First-principles data

crystal & space group & system & experiment & functional & result \\
\hline
alpha-Ni2SiO4 & - & - & - & r2SCAN+U & calculated Eg (direct) 4.05 eV \\
Li2FeF4 & C2, #5 & - & - & r2SCAN+U & calculated Eg (direct) 2.26 eV \\
RaSnCl6 & R-3m, #166 & - & - & r2SCAN+rVV10 & calculated Eg (direct) 2.42 eV \\
Na2GeO3 & Cmc21, #36 & - & - & DFT (PBE) & calculated Eg (direct) 3.26 eV \\
GaZrS3 & P3m1, #156 & - & - & HSE06 hybrid DFT & calculated Eg (direct) 1.93 eV \\
SnO & Pca21, #29 & - & SnO (P4/nmm): smallest direct gap 2.27 eV & HSE06 hybrid DFT & calculated Eg (direct) 2.99 eV \\
NiHfF6 & R-3, #148 & - & - & r2SCAN+U & calculated Eg (direct) 5.54 eV \\
KPO3 & Pbcm, #57 & - & - & r2SCAN meta-GGA & calculated Eg (direct) 6.20 eV \\
Cs2NaCoCl6 & Fm-3m, #225 & - & - & DFT (PBE) & calculated Eg (direct) 0.89 eV \\
dolomite CaMg(CO3)2 & R-3 & - & density 2.85 g/cm³ (dolomite, 298 K) & PBE0 & calculated Eg (direct) 8.52 eV; calculated density 2.85 g/cm^3; energy relative to competing phases -4 meV atom⁻¹ \\
(AsBr2Cl2)(BrCl2) & P21212, #18 & - & - & r2SCAN+D4 & calculated Eg (direct) 1.65 eV \\
CuCr2O7 & P1 & - & - & r2SCAN+U & calculated Eg (direct) 0.91 eV \\
chalcopyrite BeSiN2 & I-42d & - & - & HSE06 hybrid DFT & calculated Eg (direct) 4.87 eV \\
AgPN2 & I-42d & - & - & r2SCAN meta-GGA & calculated Eg (direct) 3.07 eV \\
RbTcF8 & I4mm & - & - & r2SCAN meta-GGA & calculated Eg (direct) 1.16 eV \\
defect chalcopyrite ZnAl2Te4 & - & - & - & HSE06 hybrid DFT & calculated Eg (direct) 2.56 eV \\
La4BiAuO4 & Cmmm, #65 & - & - & DFT (PBE) & calculated Eg (direct) 0.93 eV \\
Cs4PtCN2 & C2/m, #12 & - & - & HSE06 hybrid DFT & calculated Eg (direct) 2.57 eV \\
α′-Ca(BH4)2 & - & - & Ca(BH4)2 (phase not stated): density 1.069 g/cm³ & HSE06 hybrid DFT & calculated Eg (direct) 6.67 eV; calculated density 1.02 g/cm^3; energy relative to competing phases 21 meV atom⁻¹ \\
BeMn2O4 & Pnma & - & - & r2SCAN+U & calculated Eg (direct) 0.49 eV \\
TiGeBr6 & P31m, #157 & - & - & HSE06+D3 & calculated Eg (direct) 1.93 eV; calculated density 4.02 g/cm^3; energy relative to competing phases 88 meV atom⁻¹ \\
CsAlO2 & Fd-3m & - & - & HSE06 hybrid DFT & calculated Eg (direct) 6.15 eV; calculated density 4.75 g/cm^3; energy relative to competing phases -148 meV atom⁻¹ \\
K4NaAs2 & R-3m & - & - & HSE06 hybrid DFT & calculated Eg (direct) 0.35 eV \\
KLi5S3 & C2/m, #12 & - & - & DFT (PBE) & calculated Eg (direct) 2.74 eV \\
CrO3 & Cm, #8 & - & CrO3 (Ama2): optical gap 2.0 eV (crystalline) & HSE06 hybrid DFT & calculated Eg (direct) 2.23 eV \\
RbCoCl3 & P4/mmm, #123 & - & - & r2SCAN+rVV10 & calculated Eg (direct) 1.17 eV \\
VI2 & Pnma, #62 & - & - & HSE06 hybrid DFT & calculated Eg (direct) 3.32 eV \\
Tl2PdSnSe4 & I4/mcm, #140 & - & - & HSE06 hybrid DFT & calculated Eg (direct) 1.42 eV \\
InIrS3 & P21/c, #14 & - & - & HSE06 hybrid DFT & calculated Eg (direct) 2.00 eV \\
Al3HTe4 & C2, #5 & spin-restricted & - & HSE06 hybrid DFT & calculated Eg (direct) 1.63 eV; calculated density 3.99 g/cm^3 \\
KAlH4 & I41/a, #88 & - & KAlH4 (phase not stated): density 1.28 g/cm³ (experimental density, tetragonal) & HSE06 hybrid DFT & calculated Eg (direct) 6.17 eV; calculated density 1.26 g/cm^3; energy relative to competing phases -40 meV atom⁻¹ \\
Na2Fe(SO4)F2 & C2/c, #15 & - & - & r2SCAN meta-GGA & calculated Eg (direct) 1.50 eV \\